Calculated properties

According to hybrid DFT (HSE06), a substitutional W impurity at the Si site in 4H-silicon carbide (most stable geometry for each charge state) (remark: not checked against measurements) has a transition level above the valence band top at a hydrostatic volume change of -1.5% (+1/0) of 1.709 eV, a transition level above the valence band top at a hydrostatic volume change of +1.5% (+1/0) of 1.649 eV, a transition level above the valence band top at -2% biaxial strain in the (001) plane (+1/0) of 1.684 eV, a transition level above the valence band top at +2% biaxial strain in the (001) plane (+1/0) of 1.514 eV, a transition level above the valence band top at -1% strain under uniaxial stress along [100] in the most favourable orientation (+1/0) of 1.646 eV and a transition level above the valence band top at +1% strain under uniaxial stress along [100] in the most favourable orientation (+1/0) of 1.641 eV. According to hybrid DFT (HSE06), a complex of B on a lattice site and F at an interstitial site in Ge (germanium) (most stable geometry for each charge state) (remark: the pair may not be bound) has a transition level above the valence band top at a hydrostatic volume change of -1.5% (0/-2) of 0.637 eV, a transition level above the valence band top at -2% biaxial strain in the (001) plane in the most favourable orientation (0/-2) of 0.508 eV and a transition level above the valence band top at -1% strain under uniaxial stress along [110] in the most favourable orientation (0/-2) of 0.615 eV. According to hybrid DFT (HSE06), a vacancy of N next to a vacancy of Si in beta-Si3N4 (space group P63/m) (in its lowest form at each charge) (remark: not checked against measurements) has a transition level above the valence band top at a hydrostatic volume change of -1.5% (-1/-3) of 2.494 eV, a transition level above the valence band top at a hydrostatic volume change of +1.5% (-1/-3) of 2.339 eV, a transition level above the valence band top at -2% biaxial strain in the (001) plane (-1/-3) of 2.509 eV, a transition level above the valence band top at +2% biaxial strain in the (001) plane (-1/-3) of 2.265 eV, a transition level above the valence band top at -1% strain under uniaxial stress along [100] in the most favourable orientation (-1/-3) of 2.454 eV and a transition level above the valence band top at +1% strain under uniaxial stress along [100] in the most favourable orientation (-1/-3) of 2.390 eV. At the hybrid DFT (HSE06) level, a substitutional Sr impurity at the Al site in AlN (aluminum nitride) (most stable geometry for each charge state) (remark: not checked against measurements) shows a transition level above the valence band top at a hydrostatic volume change of -1.5% (+1/0) of 0.709 eV, a transition level above the valence band top at a hydrostatic volume change of +1.5% (+1/0) of 0.714 eV, a transition level above the valence band top at -2% biaxial strain in the (001) plane (+1/0) of 0.920 eV, a transition level above the valence band top at +2% biaxial strain in the (001) plane (+1/0) of 0.504 eV, a transition level above the valence band top at -1% strain under uniaxial stress along [100] in the most favourable orientation (+1/0) of 0.744 eV and a transition level above the valence band top at +1% strain under uniaxial stress along [100] in the most favourable orientation (+1/0) of 0.669 eV. According to hybrid DFT (HSE06), W on Hf's site next to interstitial H in monoclinic HfO2 (space group P21/c) (in its lowest form at each charge) (remark: the supercell may bias an open shell's anisotropy; not checked against measurements) has a transition level above the valence band top at a hydrostatic volume change of -1.5% (0/-1) of 4.791 eV, a transition level above the valence band top at a hydrostatic volume change of +1.5% (0/-1) of 4.573 eV, a transition level above the valence band top at -2% biaxial strain in the (001) plane (0/-1) of 4.850 eV, a transition level above the valence band top at +2% biaxial strain in the (001) plane (0/-1) of 4.536 eV, a transition level above the valence band top at -1% strain under uniaxial stress along [100] (0/-1) of 4.764 eV and a transition level above the valence band top at +1% strain under uniaxial stress along [100] (0/-1) of 4.575 eV. According to hybrid DFT (HSE06), a complex of a substitutional C impurity at the Al site and a substitutional N impurity at the O site in alpha-aluminium oxide (space group R-3c, #167) (most stable geometry for each charge state) (remark: not checked against measurements) has a transition level above the valence band top at a hydrostatic volume change of -1.5% (0/-2) of 5.545 eV, a transition level above the valence band top at a hydrostatic volume change of +1.5% (0/-2) of 5.305 eV, a transition level above the valence band top at -2% biaxial strain in the (001) plane (0/-2) of 5.719 eV, a transition level above the valence band top at +2% biaxial strain in the (001) plane (0/-2) of 4.894 eV, a transition level above the valence band top at -1% strain under uniaxial stress along [100] in the most favourable orientation (0/-2) of 5.452 eV and a transition level above the valence band top at +1% strain under uniaxial stress along [100] in the most favourable orientation (0/-2) of 5.321 eV. According to hybrid DFT (HSE06), a complex of a substitutional F impurity at the O site and H at an interstitial site in alpha-quartz germanium oxide (most stable geometry for each charge state) (remark: the pair may not be bound; not checked against measurements) has a transition level above the valence band top at a hydrostatic volume change of -1.5% (+2/0) of 3.437 eV, a transition level above the valence band top at a hydrostatic volume change of +1.5% (+2/0) of 3.379 eV, a transition level above the valence band top at -2% biaxial strain in the (001) plane (+2/0) of 3.445 eV, a transition level above the valence band top at -1% strain under uniaxial stress along [100] in the most favourable orientation (+2/0) of 3.429 eV and a transition level above the valence band top at +1% strain under uniaxial stress along [100] in the most favourable orientation (+2/0) of 3.401 eV. At the hybrid DFT (HSE06) level, a native Ga interstitial in GaP (gallium(III) phosphide) (most stable geometry for each charge state) (remark: not checked against measurements) shows a transition level above the valence band top at a hydrostatic volume change of -1.5% (+3/+2) of 0.226 eV, a transition level above the valence band top at a hydrostatic volume change of +1.5% (+3/+2) of 0.262 eV, a transition level above the valence band top at -2% biaxial strain in the (001) plane (+3/+2) of 0.135 eV, a transition level above the valence band top at +2% biaxial strain in the (001) plane (+3/+2) of 0.135 eV, a transition level above the valence band top at -1% strain under uniaxial stress along [110] (+3/+2) of 0.176 eV and a transition level above the valence band top at +1% strain under uniaxial stress along [110] (+3/+2) of 0.216 eV. At the hybrid DFT (HSE06) level, a complex of a Zn-on-Ga antisite and a Zn-on-Ga antisite in InGaZnO4 (IGZO) (space group P2/m, #10) (cation-ordered phase, lowest-total-energy configuration at each defect charge) (remark: the supercell may bias an open shell's anisotropy; not checked against measurements) shows a transition level above the valence band top at a hydrostatic volume change of -1.5% (+1/0) of 0.006 eV, a transition level above the valence band top at a hydrostatic volume change of +1.5% (+1/0) of 0.098 eV, a transition level above the valence band top at -2% biaxial strain in the (001) plane (+1/0) of 0.014 eV, a transition level above the valence band top at +2% biaxial strain in the (001) plane (+1/0) of 0.061 eV, a transition level above the valence band top at -1% strain under uniaxial stress along [100] (+1/0) of 0.058 eV and a transition level above the valence band top at +1% strain under uniaxial stress along [100] (+1/0) of 0.047 eV. At the hybrid DFT (HSE06) level, Ti on Si's site in diamond cubic Si (space group Fd-3m) (in its lowest form at each charge) shows a transition level above the valence band top at a hydrostatic volume change of -1.5% (0/-1) of 0.952 eV, a transition level above the valence band top at a hydrostatic volume change of +1.5% (0/-1) of 0.936 eV, a transition level above the valence band top at -2% biaxial strain in the (001) plane in the most favourable orientation (0/-1) of 0.790 eV, a transition level above the valence band top at +2% biaxial strain in the (001) plane in the most favourable orientation (0/-1) of 0.709 eV, a transition level above the valence band top at -1% strain under uniaxial stress along [110] in the most favourable orientation (0/-1) of 0.858 eV and a transition level above the valence band top at +1% strain under uniaxial stress along [110] in the most favourable orientation (0/-1) of 0.894 eV. According to hybrid DFT (HSE06), a substitutional Ni impurity at the Ga site in monoclinic gallia (most stable geometry for each charge state) (remark: the supercell may bias an open shell's anisotropy; not checked against measurements) has a transition level above the valence band top at a hydrostatic volume change of -1.5% (0/-1) of 1.842 eV, a transition level above the valence band top at a hydrostatic volume change of +1.5% (0/-1) of 1.668 eV, a transition level above the valence band top at -2% biaxial strain in the (001) plane (0/-1) of 1.928 eV, a transition level above the valence band top at +2% biaxial strain in the (001) plane (0/-1) of 1.471 eV, a transition level above the valence band top at -1% strain under uniaxial stress along [100] (0/-1) of 1.802 eV and a transition level above the valence band top at +1% strain under uniaxial stress along [100] (0/-1) of 1.710 eV. According to hybrid DFT (HSE06), a substitutional Se impurity at the O site in monoclinic zirconium oxide (space group P2_1/c, #14) (most stable geometry for each charge state) (remark: the supercell may bias an open shell's anisotropy; not checked against measurements) has a transition level above the valence band top at a hydrostatic volume change of -1.5% (0/-1) of 5.091 eV, a transition level above the valence band top at a hydrostatic volume change of +1.5% (0/-1) of 5.012 eV, a transition level above the valence band top at -2% biaxial strain in the (001) plane (0/-1) of 5.146 eV, a transition level above the valence band top at +2% biaxial strain in the (001) plane (0/-1) of 4.990 eV, a transition level above the valence band top at -1% strain under uniaxial stress along [100] (0/-1) of 5.092 eV and a transition level above the valence band top at +1% strain under uniaxial stress along [100] (0/-1) of 4.996 eV. According to hybrid DFT (HSE06), W at an interstitial site in zinc-blende SiGe (space group F-43m, #216) (ordered alloy, lowest-energy configuration for each charge state) (remark: not checked against measurements) has a transition level above the valence band top at a hydrostatic volume change of -1.5% (+1/0) of 0.286 eV, a transition level above the valence band top at a hydrostatic volume change of +1.5% (+1/0) of 0.324 eV, a transition level above the valence band top at -2% biaxial strain in the (001) plane in the most favourable orientation (+1/0) of 0.177 eV, a transition level above the valence band top at +2% biaxial strain in the (001) plane in the most favourable orientation (+1/0) of 0.167 eV, a transition level above the valence band top at -1% strain under uniaxial stress along [110] in the most favourable orientation (+1/0) of 0.228 eV and a transition level above the valence band top at +1% strain under uniaxial stress along [110] in the most favourable orientation (+1/0) of 0.274 eV. At the hybrid DFT (HSE06) level, a substitutional Mg impurity at the Al site in rhombohedral lanthanum aluminum oxide (space group R-3c, #167) (most stable geometry for each charge state) (remark: rough, as the host's stress is far from linear; the supercell may bias an open shell's anisotropy; not checked against measurements) shows a transition level above the valence band top at a hydrostatic volume change of -1.5% (+1/0) of 0.206 eV, a transition level above the valence band top at a hydrostatic volume change of +1.5% (+1/0) of 0.241 eV, a transition level above the valence band top at +2% biaxial strain in the (001) plane (+1/0) of 0.252 eV, a transition level above the valence band top at -1% strain under uniaxial stress along [100] in the most favourable orientation (+1/0) of 0.130 eV and a transition level above the valence band top at +1% strain under uniaxial stress along [100] in the most favourable orientation (+1/0) of 0.193 eV. At the hybrid DFT (HSE06) level, an oxygen divacancy in HfZrO4 (HZO) (space group Pc, #7) (ordered alloy, lowest-energy configuration for each charge state) (remark: its two charges lie on unlike sites or axes; not checked against measurements) shows a transition level above the valence band top at a hydrostatic volume change of -1.5% (0/-2) of 4.998 eV, a transition level above the valence band top at a hydrostatic volume change of +1.5% (0/-2) of 4.929 eV, a transition level above the valence band top at -2% biaxial strain in the (001) plane (0/-2) of 4.909 eV, a transition level above the valence band top at +2% biaxial strain in the (001) plane (0/-2) of 4.993 eV, a transition level above the valence band top at -1% strain under uniaxial stress along [100] (0/-2) of 4.915 eV and a transition level above the valence band top at +1% strain under uniaxial stress along [100] (0/-2) of 4.998 eV. According to hybrid DFT (HSE06), a Si-on-Hf antisite in zircon-type hafnium orthosilicate (most stable geometry for each charge state) (remark: the supercell may bias an open shell's anisotropy; it may have changed its form; not checked against measurements) has a transition level above the valence band top at a hydrostatic volume change of -1.5% (0/-1) of 5.467 eV and a transition level above the valence band top at +2% biaxial strain in the (001) plane (0/-1) of 4.390 eV.